First-principles data

Compound & Space group & Case & Theory & Remark & Result \\
\hline
ScIrAl₂(001) slab & Cmcm & thickness t = 14.0 Å & DFT (LDA) & - & density of states within about 0.2 eV of the Fermi energy 0.551 states/eV per atom \\
NiCu₄Al₅ & P4/mmm & - & OFR2 & - & density of states within about 0.2 eV of the Fermi energy 0.223 states/eV per atom \\
AlBN2 & P-4m2 & neutral N vacancy (next to 4 B), 32-atom cell & hybrid DFT (HSE06) & doubtful & cell spin magnetic moment 0.250 μ_B; largest local magnetic moment (spin contribution) 0.025 μ_B \\
MgTa4Rh5 & P4/mmm & neutral Rh-on-Mg antisite, 40-atom cell & DFT (r2SCAN) & - & density of states within about 0.4 eV of the Fermi energy 0.829 states/eV per atom \\
InGa₆P₃As₄ & R3m & Ge_Ga (site 1 of 6), substitution level 1/18 & r2SCAN+rVV10 & doubtful & cell spin magnetic moment 0.375 μ_B; largest local magnetic moment (spin contribution) 0.059 μ_B \\
LiCNS & Pnma & (010) surface, 5.4 Å film & PET-OMat-S (machine-learned potential) & - & surface formation energy 0.10 J/m2 \\
MoVSeTe3 & C2/m & - & rVV10 & - & V/N 25.0 A^3/atom \\
PdNi₅Se₈ & I4̄m2 & - & DFT (r2SCAN) & - & density of states within about 0.4 eV of the Fermi energy 0.573 states/eV per atom \\
scheelite scandium orthovanadate & - & Sb_Sc, substitution level 1/4 & r2SCAN+D3(BJ) & - & energy of substitution 7.08 eV \\
pyrite-type lead(IV) oxide & - & In_Pb, substitution level 1/8 & r2SCAN+rVV10 & - & cell spin magnetic moment 1.031 μ_B; largest local magnetic moment (spin contribution) 0.106 μ_B \\
In₃Ga₅P₂As₆ & C2 & neutral V_Ga (site 1 of 4), supercell size: 32 atoms, reference: pure elements & DFT (r2SCAN) & - & formation energy 3.87 eV \\
Zn₈SeTe₇ & Cm & neutral V_Te (site 2 of 5), supercell size: 32 atoms, reference: pure elements & hybrid DFT (HSE06) & doubtful: it includes the strain energy of another functional's geometry & formation energy 3.26 eV \\
AuAlS2 & P2/c & (110) surface, 6.3 Å film & optPBE-vdW & doubtful: it includes the strain energy of another functional's geometry & surface formation energy 0.49 J/m2 \\
Ni8SnAs2 & P-1 & (100) surface, 12.3 Å film & PET-OMat-S (machine-learned potential) & - & surface formation energy 1.30 J/m2 \\
NdCo2P2 & I4/mmm & - & r2SCAN+SOC & - & total magnetic moment per atom 0.94 μB/atom \\
Pd₂AuSn & P4/mmm & Cd_Sn, substitution level 1/8 & SevenNet-0 (machine-learned potential) & doubtful: it relaxed to a cell whose proportions differ from the given one's by over 8% & energy of substitution 0.16 eV \\